First-principles data

SrMgPt2Al2 in #164 | r2SCAN | mean atomic volume 20.4 Å3/atom
Ba2Mg(OH)6 in #14 | r2SCAN | mean atoms-in-molecules (AIM) basin volume for Ba 23.0 Å³ | mean atoms-in-molecules (AIM) basin volume for Mg 4.7 Å³ | mean atoms-in-molecules (AIM) basin volume for O 15.4 Å³ | mean atoms-in-molecules (AIM) basin volume for H 2.2 Å³